Simulation summary

## cluster of 5 Ni atoms on the clean Ti termination of TiN(111), lowest form found, unreacted with the surface
DFT-PBEsol results
remark: the same calculation in r2SCAN+rVV10 missed its lab check; includes a change of the slab's own moment; the program warned about an electronic state; the slab's magnetism may be an artefact
per-atom dissociation energy of the supported cluster into isolated adatoms: 0.32 eV
detachment energy of one atom to an isolated adatom: 0.58 eV

## amorphous Al2O3 with 7.2 OH per nm², MoO2Cl2 adsorbed on a full inhibitor layer of ethanol (bound by EtOH + OH* → C2H5O* + H2O; 5.4 per nm²), 1.11 nm² cell
HSE06-D3(BJ)//r2SCAN+rVV10 results
remark: not checked against measurements; one patch of a glass that a learned potential made; the slab has a lower form
E_ads of the molecule (negative = bound): -0.94 eV

## gaseous PCl2(NEtMe), name: dichloro(ethylmethylamino)phosphine
ωB97M-V//ωB97X-D3(BJ) results
remark: not checked against measurements; the ion is at best metastable
adiabatic ionization energy: 8.54 eV

## tetragonal (P42/nmc) ZrO2 co-doped with Al on 6.25% and Ce on 3.12% of the cation sites, with compensating vacancies on 1.56% of the O sites, stress-free, one quasi-random Zr29Al2CeO63 cell
HSE06 on r2SCAN+rVV10 geometries results
remark: the same calculation in r2SCAN+rVV10 missed its lab check
energy above the polar orthorhombic phase (Pca2_1): -32.4 meV per formula unit

## Rh2B in Pnma
RPBE//rev-vdW-DF2 results
remark: not checked against measurements
formation enthalpy at 298 K including harmonic vibrational contributions: -0.227 eV/atom

## clean Si(001)-2×1, with one Ga atom in the nearest like top site that isn't bonded to the site, reaction GeH4(g) → GeH3* + H* (dissociative adsorption) at the two atoms of one dimer (bare Si and bare Si), 2.36 nm² cell
r2SCAN+rVV10 results
remark: this method missed its lab check on barriers
activation energy from the adsorbed state: 0.39 eV
ΔE‡ measured from the infinitely separated reactants: -0.04 eV
Ea,rev: 2.37 eV
energetic span of the reaction path (largest rise from any state to a later one): 0.39 eV

## non-crystalline Ga2O3, Ga atom (bonded to 5 O; 2.33 Å from the defect) at interstitial H (charge -1; as a hydroxyl; nearest metals Ga at 2.3 Å, Ga at 2.5 Å, Ga at 2.6 Å, Ga at 2.9 Å and Ga at 3.2 Å)
DFT-r2SCAN results
remark: such values missed their lab check; a learned potential made the glass; metals trap two of the electrons, and in HSE06 such forms are almost never as stable as charge +1; includes a lasting rearrangement of the glass
nuclear quadrupole coupling constant C_Q of ⁷¹Ga: 14.0 MHz
EFG asymmetry parameter η: 0.86

## non-crystalline InGaZnO4, Ga atom (bonded to 4 O; 3.99 Å from the defect) at interstitial H (charge -1; as H on metal; nearest metals Ga at 1.8 Å, In at 2.0 Å, Zn at 2.3 Å, Ga at 2.9 Å and In at 3.2 Å)
LAK on r2SCAN geometries results
remark: such values missed their lab check; a learned potential made the glass; usually not the lowest form at this charge; includes a lasting rearrangement of the glass
nuclear quadrupole coupling constant C_Q of ⁷¹Ga: -13.7 MHz